First-principles data

Compound	Functional	Remark	Result
Cmcm Pd3Te2(010) on I4/mmm Sr3Ti2O7(001)	r2SCAN+rVV10 with HSE06 band edges	this method failed a lab check: a barrier's change between two metals on one substrate	Schottky barrier Φn 1.12 eV; Schottky barrier Φp 2.33 eV
Li2CN2(101)/MgMoO4(010) heterojunction	r2SCAN+rVV10 with HSE06 band edges	-	valence band step from the substrate to the film 2.18 eV; conduction band step from the substrate to the film 1.98 eV
IrY electrode on Al2O3	r2SCAN meta-GGA	a learned potential made the glass; this method failed a lab check: effective work function on HfO₂	eWF 3.51 eV
HoTl(100) with a tetragonal YSi2(001) overlayer	r2SCAN+rVV10	-	ideal work of separation 3.10 J m⁻²; shortest distance across the interface 2.64 Å; contact potential across the interface 1.04 eV
SbI3(01-12) with a NaInS2(10-14) overlayer	r2SCAN+rVV10	-	ideal work of separation 0.309 J m⁻²; shortest distance across the interface 2.71 Å; interface dipole Δ -0.498 eV
film of YZn(100) on Ag2ZnSiO4(010)	r2SCAN+rVV10 with HSE06 band edges	this method failed a lab check: a barrier's change between two metals on one substrate	Schottky barrier Φn 0.0937 eV; Schottky barrier Φp 2.08 eV
ZnTe(110) with a Co2Si(001) overlayer	r2SCAN+rVV10	-	shortest distance across the interface 2.41 Å; interface dipole Δ 0.390 eV
Ni(Zr) alloy at 450 K	r2SCAN meta-GGA	-	grain boundary segregation free energy -1.12 eV; segregation energy at the most favorable site -1.24 eV; solute-induced volume change ΔV per solute atom 9.91 Å3